Formula, System, Method, Remark, Result
dissociation step *Mo(PF3)6 → *Mo(PF3)5 + *PF3 on the (110) facet of Mo, -, harmonic transition-state theory on optB88-vdW//rev-vdW-DF2, "the same calculation in rev-vdW-DF2 missed its lab check on barriers; only an estimate, as no saddle converged; a reactant or product has no intact minimum; further bonds break past the saddle", log10 of the probability of reaction per surface impingement from the gas at 300 °C -8.2
the reaction HCOOH* → HCOO* + H* on Ru(10-15) precovered with 1.8 PhEt per nm², "1.69 nm² cell, PhEt: ethylbenzene", harmonic transition-state theory on RPBE//rev-vdW-DF2, any barrier to entering the layer is left out, "log10(reaction probability per collision from the gas) at 300 °C, site blocking by the layer ignored -4.5"